Formula	Symmetry	System	Functional	Remark	Result
ordered In₀.₅Ga₀.₅P₀.₅As₀.₅	R3m	-0.75% (0001) biaxial strain	MACE-MPA-0 (machine-learned potential)	-	energy difference ΔE with respect to the unstrained lattice 1.218 meV per atom; ⟨σ∥⟩ (tension positive) -1.045 GPa
Hf3Si3N8	R3	+3.38% shear strain between [0001] and [1-100]	PET-OMAD-S (machine-learned potential)	-	energy difference ΔE with respect to the unstrained lattice 3.089 meV per atom; τ 2.433 GPa
ordered W₀.₅Mo₀.₅	Cmmm	+1.5% biaxial strain in (010), no Poisson relaxation	DFT (PBE)	doubtful	energy difference ΔE with respect to the unstrained lattice 12.50 meV per atom
InGa₂N₃	I4̄m2	-2% (001) biaxial strain	GFN1-xTB (tight binding)	-	energy difference ΔE with respect to the unstrained lattice 4.455 meV per atom; ⟨σ∥⟩ (tension positive) -2.588 GPa
SnHfSiO₆	P2	uniaxial [010] strain of +1.5%	DFT-LDA	-	energy difference ΔE with respect to the unstrained lattice 0.497 meV per atom; uniaxial stress σ (positive in tension) 0.579 GPa
Co₄NiSi₁₀	R3̄m	+0.8% (101̄0) biaxial strain	GFN1-xTB (tight binding)	-	energy difference ΔE with respect to the unstrained lattice 1.015 meV per atom; ⟨σ∥⟩ (tension positive) 1.410 GPa
HfSSe	P3m1	uniaxial [0001] strain of -1.5%	DFT-LDA	-	energy difference ΔE with respect to the unstrained lattice 1.172 meV per atom; uniaxial stress σ (positive in tension) -0.805 GPa
ZrMo3N4	P-3m1	+3.38% shear strain between [1-100] and [0001]	SevenNet-0 (machine-learned potential)	-	energy difference ΔE with respect to the unstrained lattice 4.032 meV per atom; τ 3.605 GPa
LiInS2	Pna21	+0.75% shear strain between [100] and [010]	PBE+D3(BJ)	-	energy difference ΔE with respect to the unstrained lattice 0.062 meV per atom; τ 0.119 GPa
high quartz (SiO₂)	-	+0.8% (112̄0) biaxial strain	MACE-MPA-0 (machine-learned potential)	-	energy difference ΔE with respect to the unstrained lattice 1.207 meV per atom; ⟨σ∥⟩ (tension positive) 1.730 GPa
Fe₂Ni₅	C2/m	+4.5% biaxial strain in (001), no Poisson relaxation	MEAM (force field)	-	energy difference ΔE with respect to the unstrained lattice 50.62 meV per atom; ⟨σ∥⟩ (tension positive) 14.17 GPa
ordered ZnSe₀.₅Te₀.₅	P3m1	-0.75% (112̄0) biaxial strain	DFT-LDA	-	energy difference ΔE with respect to the unstrained lattice 0.976 meV per atom; ⟨σ∥⟩ (tension positive) -0.849 GPa
Sr₂NCl	R3̄m	-1.5% (0001) biaxial strain	LAK	-	energy difference ΔE with respect to the unstrained lattice 4.460 meV per atom; ⟨σ∥⟩ (tension positive) -1.868 GPa
Al₂O₃	R3m	uniaxially strained by +2.4% along [0001], zero transverse strain	PET-MAD-S 1.6+D3(BJ) (machine-learned potential)	-	energy difference ΔE with respect to the unstrained lattice 6.520 meV per atom; uniaxial stress σ (positive in tension) 9.508 GPa
ordered Zr₀.₅Ti₀.₅O₂	Pc	uniaxial [100] strain of -0.75%	PET-MAD-S 1.6+D3(BJ) (machine-learned potential)	-	energy difference ΔE with respect to the unstrained lattice 0.489 meV per atom; uniaxial stress σ (positive in tension) -1.919 GPa
BaTiO3	Pm	+0.5% biaxial strain in the (001) plane	rigid-ion Morse (force field)	doubtful	energy difference ΔE with respect to the unstrained lattice 0.407 meV per atom; ⟨σ∥⟩ (tension positive) 1.024 GPa